Simulation summary

## 2H-YCuO2 [P6_3/mmc]
r2SCAN+U results
ΔHf: -2.67 eV/atom